DFT results

- clean Si(001) 2×1, reaction SbH3(g) → SbH2* + H* (dissociative adsorption) at the two atoms of one dimer (bare Si and bare Si), surface cell area 2.36 nm²: transition-state theory on RPBE//r²SCAN+rVV10 (remark: r2SCAN+rVV10 missed its lab check on barriers; a lower path may exist) log k (base 10, s⁻¹) referenced to the adsorbed state, T = 800 °C 10.6